First-principles data

zinc telluride (ZnTe) by DFT-PBEsol -> bulk modulus 50 GPa [experiment: bulk modulus = 51 GPa (zincblende)]
lanthanum calcium oxoborate (Ca₄LaO(BO₃)₃) (#8) by optB88-vdW -> bulk modulus 100 GPa
gadolinium ferrite (GdFeO₃) (#62) by revPBE, under hydrostatic pressure -> bulk modulus 155 GPa [experiment: bulk modulus = 182 GPa (GdFeO3-type perovskite, isothermal, from high-pressure compression)]
Li (Im-3m) by DFT-r2SCAN -> bulk modulus 13 GPa [experiment: bulk modulus = 11.5 GPa (compressibility)]